DFT results

We ran rev-vdW-DF2 on HCOOH on PF₃-precovered Ru(0001) (2.9 PF₃/nm²) (in-plane cell area 1.02 nm²) and found that its net adsorbate charge (Bader partitioning of the electron density) is -0.02 e, its adsorption-induced work function shift Δφ is -0.49 eV and its maximum harmonic vibrational wavenumber of the adsorbate is 3021 cm-1.